Computed values

Task: estimate the r2SCAN+rVV10 result for As3Cr2In [P3m1, trigonal].
Answer: average volume per atom 20.0 A^3/atom